Measurements on Be on Si find a Schottky barrier for electrons of 0.75 eV (lightly doped n-type, diode saturation current) and a Schottky barrier for holes of 0.56 eV (p-type). With r2SCAN with HSE06 band edges, we obtain for Si(111) contacted by Be an electron barrier of 0.761 eV and a hole barrier of 0.358 eV.
With r2SCAN+rVV10 with HSE06 band edges, we obtain for I4/mcm SrS2(100) on Fm-3m SnTe(100), fit 2 a valence offset (film less substrate) of -1.16 eV and a conduction offset (film less substrate) of 0.959 eV.
With r2SCAN+rVV10, we obtain for the TiN(001)–ZnO(10−10) interface (remark: this method failed a lab check: a work of adhesion's change between two substrates) a work of separation of 1.33 J/m², a work of adhesion (at most twice the metal's surface energy) of 1.33 J/m² and a contact angle of 105 degrees.
Calculations on R-3c IrF3(10-14) on F-43m GaAs(110) with r2SCAN+rVV10 with HSE06 band edges yield a valence offset (film less substrate) of -0.366 eV and a conduction offset (film less substrate) of 1.56 eV.